Calculated properties

According to BEEF-vdW, Co<sub>5</sub>Ni<sub>4</sub> (I4/mmm, #139) (+2.25% shear deformation between [001] and [110]) has a near-Fermi-level density of states (DOS, window half-width ≈ 0.2 eV) of 1.005 states/eV per atom, a spin polarization near E<sub>F</sub> of -71.18 % and a largest on-site spin moment of 1.661 μB.

At the PBEsol level, Fe<sub>6</sub>Co<sub>2</sub>MnNi (P4mm, #99) shows a near-Fermi-level density of states (DOS, window half-width ≈ 0.2 eV) of 1.016 states/eV per atom, a spin polarization near E<sub>F</sub> of -19.23 % and a largest on-site spin moment of 2.752 μB.

At the PBEsol level, Mg<sub>4</sub>ScSe<sub>5</sub> (I4/mmm, #139) shows a near-Fermi-level density of states (DOS, window half-width ≈ 0.2 eV) of 0.232 states/eV per atom.

According to v2-sregTM, Ir<sub>3</sub>Se<sub>2</sub>Te<sub>4</sub> (C2/m, #12) (-1.5% [100] uniaxial strain) has a near-Fermi-level density of states (DOS, window half-width ≈ 0.2 eV) of 0.184 states/eV per atom.

At the PBEsol level, Ti2TaCu6 (P6/mmm) (at 4.5 GPa) shows a near-Fermi-level density of states (DOS, window half-width ≈ 0.2 eV) of 0.478 states/eV per atom.

According to HSE06, NiAs-type PtSn (P6<sub>3</sub>/mmc, #194) (+1.2% shear deformation between [11-20] and [1-100]) has a near-Fermi-level density of states (DOS, window half-width ≈ 0.2 eV) of 0.294 states/eV per atom and a mean Fermi speed of 12.40 10⁵ m/s.

At the PBEsol level, Cu<sub>2</sub>ZnSi<sub>2</sub> (C2/m, #12) shows a near-Fermi-level density of states (DOS, window half-width ≈ 0.2 eV) of 0.286 states/eV per atom.

According to LDA, MgScIr<sub>4</sub> (F-43m, #216) (+1% [111] uniaxial strain) has a near-Fermi-level density of states (DOS, window half-width ≈ 0.2 eV) of 0.899 states/eV per atom.

According to HSE06, IrCo<sub>5</sub>Ag<sub>2</sub> (Amm2, #38) (-1% [001] uniaxial strain) has a near-Fermi-level density of states (DOS, window half-width ≈ 0.2 eV) of 0.279 states/eV per atom, a spin polarization near E<sub>F</sub> of -34.56 % and a largest on-site spin moment of 2.259 μB.

At the rMS-RPBEl level, tungsten mononitride (I4<sub>1</sub>md, #109) shows a near-Fermi-level density of states (DOS, window half-width ≈ 0.2 eV) of 0.371 states/eV per atom and a mean Fermi speed of 5.959 10⁵ m/s.

At the r2SCAN level, PbSi3C2Ge2 (Cm) (at 1.5 GPa) shows a near-Fermi-level density of states (DOS, window half-width ≈ 0.2 eV) of 0.231 states/eV per atom.

At the r²SCAN+SOC level, Au3Cu7 (C2/m) (-1.2% uniaxial strain along [100]) shows a near-Fermi-level density of states (DOS, window half-width ≈ 0.2 eV) of 0.274 states/eV per atom.

At the r2SCAN level, hexagonal hafnium diboride shows a near-Fermi-level density of states (DOS, window half-width ≈ 0.2 eV) of 0.090 states/eV per atom.

According to r²SCAN-L, BaAlO<sub>3</sub> (Pm-3m, #221) (lattice fixed to that of BaInO<sub>3</sub>) has a near-Fermi-level density of states (DOS, window half-width ≈ 0.2 eV) of 1.162 states/eV per atom.

At the r2SCAN level, W<sub>2</sub>Mo<sub>5</sub>Co (Pmmm, #47) shows a near-Fermi-level density of states (DOS, window half-width ≈ 0.2 eV) of 0.575 states/eV per atom, a spin polarization near E<sub>F</sub> of 11.81 % and a largest on-site spin moment of 1.818 μB.

At the LDA level, V<sub>4</sub>InC<sub>2</sub>As (P-6m2, #187) shows a near-Fermi-level density of states (DOS, window half-width ≈ 0.2 eV) of 0.649 states/eV per atom.